DFT results

r2SCAN+rVV10 predicts that Ca2N (P63/mmc) has a volumetric mass density of 2.17 g cm⁻³, an E$_{coh}$ per atom of 3.99 eV atom⁻¹ and a DOS at E$_{F}$ of 0.259 per eV per atom.